Computed values

At the PBEsol level, Ga2GeSiO7 (Cm) shows an average Ga-site bond length (6 nearest neighbors) of 2.079 Å. At the r2SCAN level, AlInGa3N5 (Cm) shows an average Ga-site bond length (6 nearest neighbors) of 2.202 Å.